According to GFN1-xTB (tight binding), Mo4Se5S3 (Cm) has a volume of 19.2 Å³/atom.